First-principles data

AlIrRuTi (P4mm, no. 99) by PBEsol => elastic constant C33 434.7 GPa, elastic constant C44 121.9 GPa, Poisson's ratio (Hill average) 0.292, longitudinal speed of sound in a polycrystal 5.951 km/s, transverse speed of sound in a polycrystal 3.223 km/s, elastic Debye temperature 446.4 K
LaCeCl6 (P-6) by r²SCAN0 => calculated gap between filled and empty levels 5.378 eV, largest spin moment on one atom 0.977 μB
Ru4Mn8SiGe3 (P-43m, no. 215) by rev-vdW-DF2 (remark: doubtful: it includes the strain energy of another functional's geometry) => energy of mixing from Mn2RuSi and Mn2RuGe in the F-43m structure 1.574 meV/atom
Cu3Au-type InLa3 by SevenNet-0 (machine-learned potential) => energy of formation -0.31 eV per atom